Computed values

1. tetragonal Ta₈CP₃ in P422, no. 89: SevenNet-l3i5 (machine-learned potential) (remark: without LO-TO splitting) ω_max(Γ) 411 cm-1
2. orthorhombic Zr₃SiP in Cmcm, no. 63: GGA-PBEsol (remark: without LO-TO splitting) ω_max(Γ) 482 cm-1
3. monoclinic KS₃ in C2, no. 5: MACE-MPA-0+D3(BJ) (machine-learned potential) (remark: without LO-TO splitting) ω_max(Γ) 466 cm-1
4. orthorhombic Bi₂SbS₄ in Imma, no. 74: DFT-LDA (remark: doubtful: it relaxed to a cell whose proportions differ from the given one's by over 8%; without LO-TO splitting) ω_max(Γ) 270 cm-1
5. monoclinic C₅H₄Br₂OS₂ in C2/c, no. 15, at 4 GPa: rVV10 (remark: without LO-TO splitting) ω_max(Γ) 3143 cm-1
6. KBrCl6 in C2/m: PET-MAD-S 1.6 (machine-learned potential) (remark: without LO-TO splitting) ω_max(Γ) 469 cm-1
7. tetragonal Al₂CoIr₂MnTi₂ in P4̄m2, no. 115: MACE-MPA-0 (machine-learned potential) (remark: without LO-TO splitting) ω_max(Γ) 333 cm-1
8. orthorhombic Au₄Rh in Immm, no. 71: SevenNet-l3i5 (machine-learned potential) (remark: without LO-TO splitting) ω_max(Γ) 140 cm-1